{"compound": "single tungsten adatom on the (111) surface of copper with quarter-monolayer iodine coverage", "method": "r2SCAN+rVV10", "remark": "this method missed its lab check on metal adatoms; functionals disagree on its spin; the added element's arrangement is assumed; one such structure, met by chance", "adsorption energy from the isolated gas-phase atom, surface-incorporated or rearranged configuration [eV]": -4.830}
{"compound": "a single Au adatom at a B step (with a triangular microfacet) of Mg(0001)", "method": "r2SCAN+rVV10", "remark": "this method missed its lab check on metal adatoms; one such structure, met by chance", "adsorption energy from the isolated gas-phase atom, surface-incorporated or rearranged configuration [eV]": -4.792}